| Formula | System | Method | Remark | Ru 3d5/2 core-level binding energy (CLBE, Fermi-level reference, aligned to one measured peak) [eV] | Ru 3d5/2 BE shift from the substrate signal [eV] |
|---|---|---|---|---|---|
| Ru(0001) with one hcp-bound O atom per four top-layer Ru atoms (2×2 periodicity) | surface Ru atom (bonded to 9 Ru, and to N of the adsorbate; 1.2 Å below the adsorbate-free surface's top heavy atom) beside intact adsorbed BuNH2, adsorption density 0.99 nm⁻² | RPBE ΔSCF on r2SCAN+rVV10 geometries | its lab check passed, but had no case like this | 279.72 | -0.27 |